{"compound": "(110) Ta2WMn surface", "space_group": "P4/mmm", "system": "6.6 Å thin film", "method": "DFT (PBEsol)", "theoretical electronic band gap [eV]": 0.0}
{"compound": "Au2Cu8Si", "system": "(100)-oriented film, ~13 Å thick, indexed on the ordered crystal's axes", "method": "DFT (PBEsol)", "theoretical electronic band gap [eV]": 0.0}
{"compound": "Lu2CCl2", "space_group": "R-3m", "system": "ultrathin sheet, 1-layer-thick film", "method": "HSE06+D3", "theoretical electronic band gap [eV]": 1.8}
{"compound": "(110) Ti5S4 surface", "space_group": "I4/m", "system": "13.2 Å thin film", "method": "HSE06 hybrid DFT", "theoretical electronic band gap [eV]": 0.0}
{"compound": "Sn11Si", "space_group": "C2", "method": "HSE06 hybrid DFT", "theoretical electronic band gap [eV]": 0.5}
{"compound": "Rb2AlGaSe3S", "space_group": "P1", "method": "HSE06 hybrid DFT", "theoretical electronic band gap [eV]": 3.6}
{"compound": "Nb5Mo4Ru", "space_group": "P4/mmm", "system": "(101) surface, 12.5 Å film", "method": "HISS", "theoretical electronic band gap [eV]": 0.0}
{"compound": "V4WRu", "system": "(110) film, about 8 Å thick, with Fe for the outermost Ru", "method": "HSE12", "theoretical electronic band gap [eV]": 0.0}
{"compound": "(111) Pd6Zn2B surface", "space_group": "Fm-3m", "system": "13.7 Å thin film", "method": "r2SCAN meta-GGA", "theoretical electronic band gap [eV]": 0.0}
{"compound": "(010) ZnO surface", "space_group": "Pbca", "system": "9.6 Å thin film", "observed": "bulk ZnO (phase not stated): band gap 3.37 eV (intrinsic ZnO)", "method": "r2SCAN+D4", "theoretical electronic band gap [eV]": 1.7}
{"compound": "(001) LiPF6 surface", "space_group": "Fm-3m", "system": "14.6 Å thin film", "method": "HISS", "theoretical electronic band gap [eV]": 11.4}
{"compound": "Mg3WO6", "space_group": "P2_1/c", "method": "r2SCAN meta-GGA", "theoretical electronic band gap [eV]": 3.6}
{"compound": "Ge2Si7C", "space_group": "R3m", "method": "HSE06 hybrid DFT", "theoretical electronic band gap [eV]": 0.0}
{"compound": "Ca2NiO4", "space_group": "Fd-3m", "method": "HSE06 hybrid DFT", "theoretical electronic band gap [eV]": 0.0}
{"compound": "rutile MgF2", "space_group": "P42/mnm", "system": "(110) surface, 13.1 Å film", "observed": "bulk MgF2 (P42/mnm): optical gap 11.8 eV (single crystal, approximate one-photon absorption edge)", "method": "HISS", "theoretical electronic band gap [eV]": 9.5}
{"compound": "(110) orthorhombic Mo2C surface", "system": "3.7 Å thin film", "observed": "bulk Mo2C (alpha-Mo2C, orthorhombic, Pbcn): band gap 0 eV (a metal, no gap)", "method": "HISS", "theoretical electronic band gap [eV]": 0.0}